{"formula": "reaction of TiFI3 with HI to form TiI4 and HF in the gas phase", "xc": "ωB97X-D3(BJ)", "reacting Ti-F bond length in reactant 1 [Å]": 1.73, "MBO(Ti–F) for the reacting bond in the first reactant": 1.05, "Ti Hirshfeld charge (first reactant) [e]": 0.33, "R_H–I (reacting bond in reactant 2) [Å]": 1.61, "Mayer's bond order for the reacting hydrogen-iodine bond in the second-listed reactant": 0.99}
{"formula": "the gas-phase protolysis Ti(NH2)F3 + NH3 → Ti(NH2)2F2 + HF", "xc": "ωB97X-D3(BJ)", "reacting Ti-F bond length in reactant 1 [Å]": 1.76, "MBO(Ti–F) for the reacting bond in the first reactant": 0.95, "Ti Hirshfeld charge (first reactant) [e]": 0.76, "R_H–N (reacting bond in reactant 2) [Å]": 1.01, "Mayer's bond order for the reacting hydrogen-nitrogen bond in the second-listed reactant": 1.00}